Relaxed structures from a DFT study of interstitial O at the threading mixed (a+c) dislocation in AlN (P63mc)

They can include metastable forms and reference structures, such as a clean host or a free molecule. Learned potentials proposed many of the starting structures, and made any amorphous part.

The defect in the dipole's cell (Al336N336O, charge -1, net moment 1 μB), relaxed in r2SCAN:
673
Lattice="18.421 -18.8895 1.8583 18.7425 18.8895 -2.6399 0 0 9.9566" pbc="T T T"
N 22.879 11.662 -1.537
N 16.682 11.782 -1.503
Al 27.482 7.243 -1.361
N 19.803 11.729 -1.42
N 21.573 14.39 -1.275
N 18.513 14.485 -1.26
Al 25.928 9.855 -1.248
Al 13.48 9.96 -1.211
Al 24.435 7.206 -1.06
Al 26.075 4.563 -1.011
Al 15.106 7.217 -1.023
Al 22.862 9.879 -0.991
Al 16.638 9.954 -0.976
Al 24.447 12.524 -1.008
N 20.429 17.129 -0.956
Al 18.253 7.234 -0.898
Al 21.362 7.214 -0.908
Al 19.765 9.923 -0.896
Al 15.153 12.694 -0.871
N 17.369 17.249 -0.924
Al 27.93 1.986 -0.794
Al 16.837 4.527 -0.81
Al 19.962 4.529 -0.774
Al 23.044 4.52 -0.835
Al 21.386 12.586 -0.819
Al 18.263 12.666 -0.806
Al 31.406 1.18 -0.68
Al 24.861 1.836 -0.674
Al 34.529 1.078 -0.625
Al 18.685 1.829 -0.586
Al 21.775 1.823 -0.608
Al 20.102 15.312 -0.569
Al 29.615 -0.593 -0.514
N 15.57 14.488 -0.549
Al 26.666 -0.835 -0.416
Al 17.132 15.441 -0.438
N 31.876 4.663 -0.253
Al 18.967 18.064 -0.244
Al 9.445 0.452 -0.069
Al 33.423 3.713 -0.062
Al 28.565 -3.547 -0.026
N 7.096 4.404 -0.021
Al 6.558 0.779 0.061
Al 3.505 0.879 0.075
Al 13.172 -3.676 0.244
N 8.825 7.071 0.276
Al 30.286 -6.164 0.374
Al 5.433 3.538 0.39
N 29.052 4.595 0.446
N 10.378 9.864 0.396
N 10.374 4.25 0.463
N 27.461 7.227 0.519
N 8.714 -4.668 0.645
Al 8.622 3.424 0.595
N 11.957 7.084 0.618
N 25.9 9.871 0.638
Al 11.756 -6.366 0.727
Al 7.187 6.194 0.687
N 13.488 9.9 0.706
N 7.162 -7.278 0.809
Al 30.629 3.734 0.848
N 24.426 7.204 0.829
N 13.681 4.402 0.947
N 26.08 4.544 0.871
N 15.124 7.187 0.889
N 16.671 9.907 0.935
N 22.849 9.89 0.902
N 24.408 12.558 0.88
Al 10.245 -9.013 1.007
Al 10.265 -3.871 1.011
Al 10.358 6.105 1.017
Al 29.043 6.374 0.963
N 18.274 7.21 1.008
N 21.37 7.208 0.99
N 19.771 9.921 1.007
N 15.117 12.506 1.024
N 27.938 1.932 1.102
N 16.86 4.498 1.098
N 19.984 4.51 1.128
N 23.059 4.507 1.06
Al 11.919 8.942 1.144
Al 27.472 8.994 1.073
N 21.366 12.609 1.08
N 18.262 12.666 1.11
Al 8.732 -6.414 1.219
N 5.822 -4.576 1.177
N 32.803 -1.295 1.225
N 31.359 1.52 1.208
N 24.879 1.816 1.226
Al 32.672 -3.168 1.277
N 34.54 1.187 1.282
N 12.505 1.606 1.323
N 15.61 1.764 1.307
N 18.707 1.807 1.317
N 21.797 1.805 1.294
Al 25.992 6.333 1.345
Al 13.471 11.729 1.296
N 20.069 15.351 1.337
N 29.607 -0.572 1.356
Al 27.651 3.721 1.438
Al 13.556 6.254 1.393
Al 15.065 9.027 1.422
Al 24.403 8.982 1.39
Al 15.416 14.425 1.447
N 17.079 15.518 1.446
N 7.802 -1.971 1.506
N 20.523 -0.901 1.522
N 23.609 -0.902 1.5
N 26.686 -0.86 1.483
Al 12.163 3.436 1.529
N 4.745 -1.83 1.615
N 11.32 -1.337 1.635
N 14.351 -0.993 1.636
N 17.438 -0.912 1.565
Al 16.713 6.322 1.582
Al 19.84 6.319 1.632
Al 22.93 6.308 1.556
Al 18.214 9.016 1.574
Al 21.32 9.002 1.559
Al 16.684 11.696 1.601
Al 19.802 11.713 1.647
Al 22.896 11.657 1.551
N 22.331 -14.381 1.715
N 19.223 -14.309 1.744
Al 7.38 -3.749 1.739
N 19.231 -3.604 1.748
N 22.322 -3.614 1.712
Al 34.43 -0.615 1.74
Al 15.326 3.587 1.706
Al 24.629 3.625 1.656
N 18.945 18.125 1.651
N 25.44 -3.6 1.753
N 9.419 0.482 1.793
Al 18.456 3.622 1.768
Al 21.557 3.615 1.753
N 33.391 3.845 1.812
Al 21.559 14.368 1.817
N 16.157 -14.245 1.919
N 20.933 -11.674 1.876
N 24.074 -11.744 1.918
N 22.536 -9.018 1.92
N 20.923 -6.309 1.865
N 24.038 -6.326 1.879
N 16.165 -3.626 1.868
N 28.634 -3.517 1.903
Al 31.348 -0.419 1.859
Al 23.378 0.914 1.93
Al 26.474 0.971 1.869
Al 29.508 1.298 1.918
Al 18.5 14.439 1.887
Al 18.853 -17.944 1.968
N 17.835 -11.626 1.992
N 19.422 -8.979 1.963
N 25.673 -9.049 2.019
N 17.832 -6.296 1.966
N 27.176 -6.293 2.013
Al 4.399 -3.638 1.99
N 6.571 0.82 1.95
Al 14.131 0.838 2.006
N 3.53 0.914 1.973
Al 17.201 0.906 1.985
Al 20.286 0.913 1.967
N 13.147 -3.757 2.11
Al 33.048 2.07 2.078
Al 20.408 17.099 2.125
Al 20.74 -15.28 2.227
N 16.337 -8.965 2.15
N 14.769 -6.333 2.199
Al 19.016 -1.793 2.202
Al 22.101 -1.797 2.167
Al 25.198 -1.776 2.165
Al 28.315 -1.674 2.158
Al 11.179 0.52 2.177
Al 17.39 17.225 2.203
Al 17.682 -15.216 2.325
N 14.765 -11.595 2.285
N 30.36 -6.191 2.311
Al 15.946 -1.815 2.283
Al 9.489 -1.486 2.341
Al 6.356 -1.015 2.288
N 5.456 3.574 2.297
Al 22.471 -12.614 2.424
Al 20.798 -4.5 2.365
Al 23.906 -4.505 2.365
Al 12.899 -1.966 2.401
Al 3.271 -0.908 2.351
Al 19.377 -12.559 2.467
Al 20.975 -9.893 2.511
Al 24.089 -9.939 2.535
N 13.26 -8.966 2.476
Al 19.394 -7.188 2.525
Al 22.488 -7.211 2.475
Al 25.617 -7.216 2.548
Al 17.731 -4.494 2.455
Al 27.064 -4.451 2.459
N 8.64 3.433 2.488
Al 17.896 -9.862 2.635
N 11.707 -6.341 2.606
N 30.47 3.71 2.635
N 7.209 6.209 2.595
Al 16.319 -12.514 2.675
N 11.727 -11.601 2.716
Al 27.224 -9.976 2.709
Al 16.337 -7.189 2.706
Al 28.761 -7.164 2.749
Al 14.713 -4.544 2.663
Al 8.2 1.593 2.652
Al 5.123 1.748 2.664
Al 2.052 1.828 2.679
Al 30.286 -4.354 2.824
N 10.142 -3.662 2.782
N 28.97 6.345 2.841
Al 14.835 -9.842 2.909
N 10.201 -9 2.887
Al 31.984 4.656 2.894
N 10.41 6.103 2.94
Al 13.289 -7.202 3.031
Al 7.098 4.367 3.043
N 27.422 8.969 2.958
Al 13.295 -12.493 3.087
N 8.682 -6.366 3.098
Al 11.699 -4.552 3.115
N 11.949 8.926 3.062
N 32.174 -3.342 3.18
N 25.939 6.299 3.232
N 13.474 11.745 3.203
Al 11.785 -9.856 3.302
N 27.563 3.654 3.315
N 13.584 6.234 3.304
Al 8.793 7.061 3.337
N 15.082 9.017 3.337
N 24.365 8.963 3.28
N 12.144 3.443 3.421
N 22.879 11.662 3.442
N 15.312 14.451 3.437
Al 10.255 -7.251 3.472
Al 10.413 4.282 3.548
Al 29.139 4.596 3.533
N 16.711 6.304 3.488
N 19.817 6.301 3.534
N 22.892 6.283 3.452
N 18.21 9.018 3.482
N 21.302 8.992 3.456
Al 10.34 9.856 3.456
N 16.703 11.729 3.505
N 7.286 -3.666 3.605
N 34.381 -0.615 3.585
N 15.306 3.563 3.613
N 24.57 3.586 3.55
Al 27.496 7.223 3.614
N 19.81 11.718 3.551
N 31.37 -0.441 3.687
N 18.425 3.595 3.673
N 21.513 3.584 3.653
Al 11.939 7.108 3.682
Al 25.931 9.85 3.731
N 21.553 14.391 3.713
Al 8.833 -4.63 3.763
N 23.327 0.877 3.832
N 26.421 0.929 3.774
N 29.478 1.224 3.785
Al 13.469 9.927 3.783
N 18.478 14.442 3.771
N 18.878 -17.891 3.87
Al 7.211 -7.265 3.905
N 4.343 -3.592 3.883
N 14.105 0.802 3.902
N 17.166 0.871 3.884
N 20.243 0.879 3.868
N 33.044 2.099 3.946
Al 24.439 7.203 3.92
Al 15.099 12.658 3.925
Al 13.657 4.452 4.009
Al 26.092 4.561 3.971
Al 15.105 7.211 3.953
Al 16.635 9.929 4.031
Al 22.863 9.878 3.989
Al 24.446 12.522 3.972
N 20.416 17.124 4.026
N 20.757 -15.245 4.128
N 18.975 -1.826 4.101
N 22.061 -1.829 4.068
N 25.164 -1.811 4.067
N 28.285 -1.727 4.06
Al 32.789 -1.462 4.076
N 11.16 0.549 4.051
Al 23.048 4.52 4.144
Al 18.255 7.226 4.086
Al 21.365 7.212 4.072
Al 19.768 9.916 4.084
N 17.36 17.237 4.082
N 17.687 -15.161 4.216
N 15.905 -1.855 4.179
N 9.434 -1.383 4.242
N 6.305 -0.959 4.19
N 3.229 -0.858 4.249
Al 27.892 1.98 4.241
Al 16.837 4.524 4.169
Al 19.964 4.527 4.206
Al 18.269 12.624 4.191
Al 21.383 12.584 4.163
N 22.478 -12.59 4.325
Al 5.837 -4.6 4.276
N 17.686 -4.522 4.347
N 20.762 -4.523 4.263
N 23.873 -4.53 4.269
N 12.882 -2.022 4.279
Al 31.363 1.335 4.305
Al 24.851 1.837 4.307
Al 16.905 15.387 4.295
N 19.373 -12.532 4.361
N 20.963 -9.885 4.409
N 24.089 -9.938 4.441
N 19.363 -7.197 4.419
N 22.468 -7.222 4.377
N 27.02 -4.493 4.365
Al 34.528 1.077 4.403
Al 12.505 1.678 4.394
Al 15.593 1.799 4.381
Al 18.684 1.828 4.393
Al 21.773 1.822 4.372
Al 20.058 15.311 4.426
N 17.871 -9.85 4.525
N 25.603 -7.239 4.459
N 14.649 -4.579 4.547
Al 29.664 -0.578 4.476
N 8.153 1.657 4.543
Al 17.412 -16.96 4.615
N 16.303 -12.476 4.558
N 27.234 -9.998 4.622
N 16.291 -7.199 4.594
Al 7.749 -2.046 4.607
Al 17.422 -0.885 4.642
Al 20.505 -0.883 4.599
Al 23.591 -0.884 4.577
Al 26.68 -0.833 4.554
N 5.089 1.796 4.562
N 2.018 1.876 4.577
N 28.742 -7.223 4.663
N 30.179 -4.459 4.685
Al 4.717 -1.863 4.696
Al 11.292 -1.214 4.733
Al 14.338 -0.947 4.712
N 31.903 4.721 4.749
Al 18.935 18.049 4.746
Al 22.352 -14.409 4.791
Al 19.264 -14.338 4.831
N 14.795 -9.837 4.792
Al 19.219 -3.586 4.827
Al 22.302 -3.598 4.787
Al 25.41 -3.587 4.817
N 13.229 -7.227 4.915
Al 20.916 -6.297 4.943
Al 9.448 0.452 4.909
Al 33.435 3.753 4.933
Al 16.222 -14.271 5.011
N 13.254 -12.469 4.961
Al 24.068 -11.755 4.988
Al 20.948 -11.685 4.956
Al 19.435 -8.975 5.045
Al 22.531 -9.016 4.995
Al 17.839 -6.281 5.05
Al 24.019 -6.315 4.953
N 11.612 -4.63 4.984
Al 16.165 -3.598 4.953
Al 28.549 -3.533 4.959
Al 6.564 0.78 5.04
N 7.098 4.402 4.957
Al 17.874 -11.634 5.08
Al 25.651 -9.05 5.086
Al 27.138 -6.291 5.083
Al 3.515 0.882 5.056
N 11.734 -9.874 5.183
Al 16.366 -8.958 5.238
Al 13.171 -3.678 5.223
Al 14.79 -6.311 5.294
Al 31.943 -3.731 5.256
N 8.822 7.064 5.252
Al 14.826 -11.601 5.375
N 10.195 -7.281 5.352
Al 30.245 -6.26 5.387
Al 5.436 3.538 5.369
N 10.377 4.251 5.443
N 29.068 4.567 5.413
N 10.361 9.843 5.368
N 27.462 7.222 5.493
Al 13.302 -8.974 5.572
N 8.711 -4.672 5.624
Al 8.624 3.425 5.574
N 11.96 7.092 5.599
N 25.898 9.87 5.616
Al 11.755 -6.369 5.706
Al 30.664 3.671 5.75
Al 7.186 6.191 5.665
N 13.496 9.933 5.697
Al 11.789 -11.618 5.821
N 7.162 -7.282 5.787
N 24.431 7.199 5.808
N 32.793 -1.474 5.894
N 13.682 4.406 5.926
N 26.105 4.525 5.855
Al 29.044 6.356 5.92
N 15.123 7.199 5.868
N 22.846 9.891 5.882
N 16.626 9.976 5.935
N 24.4 12.558 5.86
N 15.03 12.794 5.856
Al 10.248 -9.021 5.985
Al 10.263 -3.876 5.99
N 23.065 4.507 6.039
Al 10.36 6.108 5.996
N 18.263 7.232 5.99
N 21.368 7.211 5.969
Al 27.471 8.989 6.048
N 19.762 9.931 5.985
N 27.982 1.868 6.134
N 31.235 1.874 6.092
N 16.86 4.504 6.077
N 19.983 4.517 6.107
Al 11.919 8.956 6.125
N 21.349 12.609 6.061
N 18.237 12.657 6.089
Al 8.732 -6.418 6.199
N 5.816 -4.577 6.158
N 24.885 1.81 6.207
Al 13.451 11.807 6.242
Al 14.832 14.755 6.158
N 16.781 15.407 6.22
N 34.496 1.138 6.293
N 12.504 1.608 6.302
N 15.61 1.766 6.285
N 18.707 1.809 6.295
N 21.798 1.806 6.273
Al 26 6.322 6.32
N 19.985 15.349 6.318
N 29.729 -0.748 6.36
Al 27.685 3.679 6.424
Al 13.557 6.259 6.372
Al 15.054 9.041 6.412
Al 24.401 8.98 6.367
N 17.372 -16.927 6.51
N 7.8 -1.973 6.486
N 17.437 -0.91 6.542
N 20.522 -0.9 6.5
N 23.606 -0.902 6.477
N 26.683 -0.867 6.453
Al 12.164 3.439 6.507
Al 22.93 6.308 6.534
Al 21.312 9.007 6.537
Al 18.191 9.054 6.55
Al 22.885 11.661 6.529
Al 16.59 11.834 6.544
N 4.74 -1.832 6.596
N 11.32 -1.335 6.615
N 14.351 -0.992 6.614
Al 34.28 -0.719 6.645
Al 24.638 3.621 6.631
Al 16.711 6.33 6.562
Al 19.834 6.329 6.61
Al 19.779 11.724 6.636
N 18.884 18.091 6.637
N 22.335 -14.38 6.694
N 19.229 -14.306 6.724
Al 7.375 -3.75 6.719
N 19.228 -3.603 6.725
N 22.313 -3.613 6.689
N 25.412 -3.608 6.722
Al 15.327 3.59 6.684
Al 18.456 3.625 6.747
Al 21.559 3.617 6.73
N 20.92 -6.309 6.843
N 16.164 -3.624 6.846
N 28.514 -3.547 6.842
N 9.418 0.482 6.771
Al 29.645 1.108 6.831
N 33.393 3.84 6.817
Al 21.508 14.373 6.787
Al 18.333 14.45 6.776
N 16.171 -14.23 6.896
N 20.934 -11.674 6.855
N 24.073 -11.746 6.896
N 19.423 -8.977 6.941
N 22.534 -9.02 6.898
N 17.832 -6.293 6.944
N 24.029 -6.33 6.858
N 6.569 0.819 6.929
Al 20.287 0.914 6.945
Al 23.38 0.914 6.909
Al 26.483 0.957 6.854
Al 18.873 -17.931 6.959
N 17.839 -11.62 6.971
N 25.666 -9.057 6.996
N 27.152 -6.311 6.994
Al 4.385 -3.639 6.972
Al 31.328 -1.574 7.001
Al 14.131 0.84 6.984
N 3.525 0.91 6.953
Al 17.201 0.908 6.963
Al 32.979 2.047 7.002
N 16.339 -8.958 7.127
N 13.145 -3.756 7.089
N 31.6 -3.508 7.084
Al 22.098 -1.797 7.145
Al 25.189 -1.782 7.139
Al 28.275 -1.713 7.124
Al 20.371 17.094 7.098
Al 17.293 17.151 7.106
Al 20.746 -15.276 7.208
N 14.768 -6.331 7.177
Al 19.015 -1.791 7.18
Al 11.178 0.521 7.156
Al 17.686 -15.21 7.303
N 14.772 -11.576 7.258
N 30.274 -6.287 7.271
Al 20.793 -4.5 7.343
Al 23.889 -4.508 7.344
Al 15.946 -1.814 7.261
Al 9.487 -1.486 7.318
Al 6.351 -1.016 7.267
Al 3.258 -0.912 7.33
N 5.455 3.573 7.276
Al 19.378 -12.557 7.446
Al 22.471 -12.614 7.403
Al 17.73 -4.492 7.433
Al 12.9 -1.965 7.379
Al 20.974 -9.894 7.49
Al 24.085 -9.943 7.515
N 13.257 -8.962 7.455
Al 19.392 -7.187 7.503
Al 22.482 -7.214 7.455
Al 25.602 -7.228 7.532
Al 27.007 -4.469 7.45
N 8.64 3.432 7.467
N 30.395 3.991 7.526
Al 17.896 -9.858 7.612
N 11.704 -6.339 7.584
Al 14.711 -4.542 7.641
Al 8.198 1.592 7.631
Al 5.12 1.746 7.643
N 7.209 6.208 7.574
Al 16.321 -12.503 7.651
N 11.723 -11.592 7.697
Al 27.216 -9.989 7.689
Al 16.337 -7.185 7.684
Al 30.13 -4.425 7.715
Al 2.044 1.823 7.658
N 8.815 8.888 7.746
Al 28.726 -7.206 7.763
N 10.137 -3.661 7.761
Al 32.033 4.735 7.844
N 28.955 6.377 7.807
Al 14.838 -9.83 7.885
N 10.197 -8.997 7.865
N 10.412 6.106 7.918
N 27.417 8.981 7.934
Al 13.286 -7.198 8.009
Al 7.098 4.366 8.021
N 11.958 8.936 8.04
Al 13.303 -12.46 8.061
N 8.677 -6.365 8.077
Al 11.696 -4.55 8.094
N 25.937 6.301 8.21
N 13.537 11.804 8.173
Al 11.78 -9.849 8.281
N 27.552 3.658 8.291
N 13.586 6.237 8.282
Al 8.794 7.061 8.317
N 15.084 9.025 8.32
N 24.364 8.965 8.258
N 12.145 3.444 8.399
N 22.889 6.283 8.43
N 21.299 8.996 8.435
Al 10.347 9.857 8.441
Al 10.251 -7.248 8.45
N 24.564 3.583 8.525
Al 10.414 4.283 8.526
N 16.711 6.308 8.467
N 19.814 6.305 8.51
N 18.209 9.03 8.45
N 7.274 -3.666 8.585
N 34.305 -0.632 8.557
N 15.307 3.565 8.59
N 21.511 3.584 8.63
Al 29.047 4.673 8.569
Al 8.825 -4.628 8.741
N 31.351 -0.655 8.692
N 29.573 1.252 8.723
N 18.424 3.596 8.65
Al 11.944 7.114 8.658
N 20.244 0.88 8.846
N 23.332 0.878 8.811
N 26.44 0.926 8.754
N 18.869 -17.903 8.858
Al 7.206 -7.264 8.883
N 4.313 -3.594 8.863
N 14.105 0.803 8.879
N 17.167 0.872 8.862
N 32.993 2.054 8.89
N 22.057 -1.828 9.046
N 25.153 -1.81 9.043
N 28.251 -1.73 9.027
N 11.158 0.55 9.03
Al 13.657 4.454 8.987
N 20.756 -15.249 9.109
N 18.974 -1.825 9.079
N 17.681 -15.175 9.192
N 20.759 -4.523 9.242
N 23.864 -4.528 9.25
N 15.905 -1.854 9.157
N 9.43 -1.381 9.219
N 6.293 -0.961 9.168
N 3.204 -0.863 9.228
N 22.478 -12.592 9.304
N 19.372 -12.536 9.34
Al 5.819 -4.597 9.253
N 17.686 -4.521 9.325
N 12.881 -2.02 9.256
Al 32.835 -1.413 9.34
N 20.963 -9.886 9.388
N 24.09 -9.939 9.42
N 19.364 -7.196 9.398
N 22.468 -7.222 9.357
N 25.606 -7.24 9.441
N 26.986 -4.485 9.362
O 32.718 -3.159 9.421
Al 12.505 1.679 9.372
Al 15.594 1.8 9.359
N 16.303 -12.477 9.537
N 17.872 -9.85 9.504
N 14.65 -4.577 9.525
N 8.148 1.656 9.521
N 5.082 1.794 9.54
Al 17.382 -16.983 9.581
N 16.294 -7.195 9.572
N 30.052 -4.503 9.56
Al 7.742 -2.044 9.584
Al 17.422 -0.884 9.62
Al 20.503 -0.882 9.578
Al 23.586 -0.883 9.556
N 2.005 1.867 9.554
N 28.75 -7.24 9.673
Al 4.699 -1.863 9.671
Al 11.29 -1.213 9.709
Al 14.338 -0.946 9.69
Al 22.351 -14.411 9.77
Al 19.259 -14.345 9.807
N 14.801 -9.823 9.77
Al 19.218 -3.585 9.806
Al 22.298 -3.597 9.767
Al 25.398 -3.582 9.803
N 13.264 -12.415 9.939
Al 20.948 -11.687 9.934
N 13.23 -7.221 9.893
Al 20.917 -6.297 9.921
Al 24.022 -6.315 9.931
Al 16.165 -3.597 9.932
Al 16.23 -14.275 9.992
Al 24.068 -11.755 9.967
Al 19.436 -8.975 10.024
Al 22.532 -9.016 9.974
Al 17.841 -6.279 10.028
N 11.613 -4.627 9.963
Al 17.876 -11.635 10.058
Al 25.655 -9.05 10.066
Al 27.153 -6.284 10.059
N 11.731 -9.858 10.162
Al 16.371 -8.952 10.218
N 10.195 -7.274 10.33
Al 14.791 -6.308 10.272
Al 14.843 -11.579 10.358
Al 13.304 -8.967 10.55
Al 11.782 -11.597 10.796
N 17.364 -16.928 11.472
